Computed values

formula & symmetry & theory & shear modulus G [GPa] & Young's modulus [GPa] \\
\hline
Ba3TeO6 & Cc, no. 9 & r²SCAN & 38 & 100 \\
Ti6C5 & C2/m, no. 12 & r²SCAN & 173 & 408 \\
Cu5V2O8 & P-1 & r2SCAN+U & 18 & 48 \\
Sr3PdO4 & Pbam & r²SCAN & 30 & 82 \\